DFT results

According to DFT-r2SCAN, In₃FeIr₄O₁₄ [R3̄m, No. 166] has a magnetic moment of 0.34 μB per atom.
According to vdW-DF, a sheet of Zr3VSe8 [R-3m] (2 layers) has a magnetic moment of 0.10 μB per atom.
According to HISS, a (100)-cut slab of GdVO₄ (gadolinium orthovanadate) (roughly 7 Å in thickness, outermost O sites occupied by Se) has a magnetic moment of 1.17 μB per atom.
At the DFT-r2SCAN level, the (11-20) surface of Ni3AgAl4 [R3m] (4.1 Å film) (remark: doubtful: the cells may differ in a second way, such as a distortion that only some of them made, so their differences needn't come from the stated change) shows a magnetic moment of 0.29 μB per atom.
At the HISS level, the (100) surface of CoPtNi₂ [I4̄m2, No. 119] (3.6 Å thick film) (remark: doubtful: the cells may be in different spin or electronic states, so their differences needn't come from the stated change) shows a magnetic moment of 1.17 μB per atom.
According to PBEsol+U, the (112̄0) surface of AgCuF₆ [R3̄, No. 148] (5.2 Å thick film) has a magnetic moment of 0.00 μB per atom.
According to DFT-HSE06, the (311) surface of L12 MnPt3 [Pm-3m] (5.8 Å film) has a magnetic moment of 1.29 μB per atom.
At the DFT-PBEsol level, the (100) surface of KMnF₃ (potassium trifluoromanganate) [P2₁/m, No. 11] (8.8 Å thick film) (remark: not the ground state) shows a magnetic moment of 1.00 μB per atom.
According to DFT-r2SCAN, Fe₃Al₂ [Fdd2, No. 43] has a magnetic moment of 1.41 μB per atom.
At the DFT-r2SCAN level, Mn2Fe4Co [R3m] shows a magnetic moment of 2.90 μB per atom.
At the DFT-HSE06 level, the (110) surface of FeCr₂Se₄ [C2/m, No. 12] (17.0 Å thick film) (remark: doubtful: the run may have ended in a false, metastable or unconverged electronic or spin state) shows a magnetic moment of 1.09 μB per atom.
According to rMS-RPBEl, PuOs₂Si₂ [I4/mmm, No. 139] has a magnetic moment of 0.99 μB per atom.
According to DFT-r2SCAN, a (001)-cut slab of HfTi₂VO₈ (thickness t ≈ 10 Å (ordered-cell indices), S substitution at the outermost O sites) has a magnetic moment of 0.11 μB per atom.
At the HISS level, Pd₂Ni₃ [Pm, No. 6] (remark: doubtful: the cells may be in different spin or electronic states, so their differences needn't come from the stated change) shows a magnetic moment of 0.76 μB per atom.
At the DFT-PBEsol level, Rb₂MoCl₄Br₂ [I4/mmm, No. 139] shows a magnetic moment of 0.22 μB per atom.
At the DFT (LDA) level, MgCu₃O₄ [Cmmm, No. 65] shows a magnetic moment of 0.22 μB per atom.
According to DFT-PBEsol, the (11-20) surface of RuCo3Ni3 [R3m] (5.0 Å film) has a magnetic moment of 1.01 μB per atom.
According to HSEsol, the (010) surface of NiV2O6 [Amm2] (10.7 Å film) has a magnetic moment of 0.22 μB per atom.
According to DFT-r2SCAN, the (001) surface of VCr₂Pt₈ [Immm, No. 71] (11.5 Å thick film) has a magnetic moment of 0.63 μB per atom.
According to DFT-PBEsol, the (10-11) surface of Mn2Fe2Co [R-3m] (4.2 Å film) (remark: doubtful) has a magnetic moment of 1.36 μB per atom.
At the DFT-HSE06 level, K₂IrCl₂Br₄ [C2/m, No. 12] shows a magnetic moment of 0.11 μB per atom.
At the WC level, the (100) surface of CoPt3 [I4/mmm] (3.8 Å film) shows a magnetic moment of 0.77 μB per atom.
According to DFT-r2SCAN, a (001)-cut slab of ZrTiSn (thickness t ≈ 8 Å (ordered-cell indices), Ga substitution at the outermost Sn sites) has a magnetic moment of 0.35 μB per atom.
According to mBEEF, the (101̄0) surface of MgVN₂ [R3̄m, No. 166] (5.8 Å thick film) has a magnetic moment of 0.25 μB per atom.